First-principles data

Task: estimate the r²SCAN on HSE06 geometries result for N on the Ga site in gallium(III) nitride (GaN) (charge +1, spin 1/2, about C3v symmetry, nucleus: N with 3 N at 1.45 Å, part of the defect and with the most spin).
Answer: ¹⁴N nuclear quadrupole coupling constant -5.36 MHz and site spin magnetisation (Voronoi-cell integration) 0.440 electrons

Task: estimate the r²SCAN on HSE06 geometries result for Mg on Al's site in wurtzite AlN (space group P63mc) (charge 0, spin 1/2, about C3v symmetry, nucleus: N with 3 Al at 1.91 Å and 1 Mg at 2.25 Å, with the most spin).
Answer: ¹⁴N nuclear quadrupole coupling constant 4.24 MHz and site spin magnetisation (Voronoi-cell integration) 0.550 electrons

Q: What does PBEsol on HSE06 geometries give for Si-site Fe in β-silicon nitride (space group P6₃/m, hexagonal) (charge 0, spin 2, about Cs symmetry, nucleus: N with 2 Si at 1.73 to 1.74 Å and 1 Fe at 1.81 Å, 1.81 Å from the atom with the most spin) (remark: the ground state is unsure; the sign means little, as η is near 1)?
A: The ¹⁴N nuclear quadrupole coupling constant is 2.16 MHz.

Task: estimate the r²SCAN on HSE06 geometries result for the Al-vacancy pair (Al_Si–v_N) in disilicon dinitride oxide (Si₂N₂O) (space group Cmc2₁, orthorhombic) (charge +1, spin 1/2, about C1 symmetry, nucleus: N with 3 Si at 1.69 to 1.74 Å, 1.69 Å from the atom with the most spin) (remark: this charge is never the stable one; not fully relaxed).
Answer: ¹⁴N nuclear quadrupole coupling constant -2.15 MHz and site spin magnetisation (Voronoi-cell integration) 0.053 electrons

Q: What does r²SCAN on HSE06 geometries give for the H-H pair (Hᵢ–Hᵢ) in hexagonal boron nitride (at the measured lattice, charge +1, spin 1/2, about Cs symmetry, nucleus: N with 3 B at 1.44 to 1.46 Å, 2.16 Å from the atom with the most spin, mean of 2 alike) (remark: this charge is never the stable one)?
A: The ¹⁴N nuclear quadrupole coupling constant is 0.80 MHz and the site spin magnetisation (Voronoi-cell integration) is 0.146 electrons.

Q: What does r²SCAN on HSE06 geometries give for the N-N pair (N_O–N_O) in zinc(II) oxide (ZnO) (charge -1, spin 1/2, about Cs symmetry, nucleus: N with 4 Zn at 1.93 to 1.96 Å, part of the defect and with the most spin, mean of 2 alike)?
A: The ¹⁴N nuclear quadrupole coupling constant is 2.75 MHz and the site spin magnetisation (Voronoi-cell integration) is 0.358 electrons.